DFT results

- Cl on O's site in amorphous InGaZnO4 (cooled at 3 K/ps), at an O site originally bonded to Zn at 1.99 Å, In at 2.03 Å, In at 2.05 Å: HSE06 hybrid DFT (remark: a learned potential made the glass; not checked against measurements; one site in one model) energy of reaction of ½Cl2 with the oxygen vacancy of charge 0 to give a filled site of charge +1 (Fermi level at the bottom of the conduction band, negative if energetically favourable) -1.43 eV, energy of reaction of ½Cl2 with the oxygen vacancy of charge +2 to give a filled site of charge +1 (Fermi level at the bottom of the conduction band, negative if energetically favourable) -2.32 eV